Simulation summary

With LDA on r²SCAN+rVV10 geometries, we obtain for a free-standing (001) film of 6 cation layers cut from monoclinic (P21/c) ZrO2 (2×1 cell, bare, doped with 2 In for Zr and 1 O vacancy per 54 Å² cell, dopants in the middle layers) (remark: not checked against measurements; the doped film is only metastable) a dopant solution energy per In atom, bixbyite In$_{2}$O$_{3}$ consumed and monoclinic ZrO$_{2}$ released of 0.865 eV per In and an absolute difference in vacuum-level step between the doped and undoped films of 0.29 eV.